Computed values

We ran r2SCAN+rVV10 on CdMnTe2 [Pmm2] (remark: not the ground state) and found that its formation energy is -0.5 eV per atom.
When Ga2ZnZr [P4/mmm] is calculated with PET-OMat-S (machine-learned potential), the bulk modulus is 98 GPa.
When BBaIr2P [I4mm] is calculated with HISS, the computed band gap is 0.0 eV.
When AuNbTi [P4/nmm] (pressure: 4 GPa) is calculated with r²SCAN, the lattice constant a is 3.309 Å, the lattice constant c is 9.220 Å, the density is 11.11 g/cm³, the mean distance to the nearest neighbour is 2.743 Å, the shortest distance from Nb to its first shell of neighbours is 2.780 Å and the longest distance from Nb to its first shell of neighbours is 3.309 Å.
When H6PdPt [R-3] is calculated with PBEsol, the lowest optical phonon at the zone centre (negative if imaginary) is 100.1 cm⁻¹.
When As2O2Se3Sr2 [C2/m] is calculated with GW (G₀W₀@r2SCAN), the computed band gap is 1.6 eV.
When As6In7P [R3m] (pressure: 4 GPa) is calculated with GFN1-xTB (tight binding), the volume is 26 Å³ per atom.
We ran HSE06 on ordered CdS0.75Te0.25 [Cm] (-1% [100] uniaxial strain) and found that its lattice constant a is 15.65 Å, its lattice constant b is 4.302 Å, its lattice constant c is 7.400 Å, its density is 5.053 g/cm³, its mean distance to the nearest neighbour is 2.585 Å and its shortest distance from S to its first shell of neighbours is 2.537 Å.
When ReSSe [F-43m] is calculated with MACE-MPA-0 (machine-learned potential), the formation energy is -0.5 eV per atom.
When AsGaNa [C2/m] (+3.38% shear, axes [001] and [010]) is calculated with rVV10, the lowest optical phonon at the zone centre (negative if imaginary) is 73.60 cm⁻¹.
We ran MN15-L on C6MoNb2TaTi2 [C2] (under biaxial strain of -0.5% in the (001) plane) and found that its density of states within about 0.4 eV of the Fermi level is 0.305 states/eV per atom.
We ran WC on Bi2Ca2O2Sr3 [P-4m2] and found that its computed band gap is 0.5 eV.